## a-InGaZnO4 model prepared by cooling at 3 K/ps, Zn atom (with a share of the trapped electrons; neighbours O at 1.89 and 1.95 Å; nearest metal Ga at 2.34 Å; 2.74 Å from the defect) at interstitial H (charge -1; as a hydroxyl; nearest metals Ga at 2.4 Å, Zn at 2.5 Å, Ga at 2.5 Å, Zn at 2.7 Å and Zn at 2.8 Å)
HSE06 on r2SCAN geometries results
remark: such values missed their lab check; a learned potential made the glass; it may ionize in a larger cell; metals trap two of the electrons, and in HSE06 such forms are almost never as stable as charge +1; includes a lasting rearrangement of the glass
quadrupole coupling C_Q of ⁶⁷Zn: 48.2 MHz
field-gradient asymmetry η: 0.78